[r²SCAN on HSE06 geometries] alpha-GaN, mercury incorporated on the gallium sublattice (Hg_Ga), charge +1, spin 1, about Cs symmetry, nucleus: Ga with 4 N at 1.93 to 1.97 Å, 1.97 Å from the atom with the most spin (remark: the isotropic part lacks core polarization; in a test radical the isotropic part was over 25% off the all-electron value): A_iso(⁶⁹Ga) = -37.5 MHz, Ga-69 dipolar hyperfine constant A_dip (A∥ = A_iso + 2A_dip) = 0.97 MHz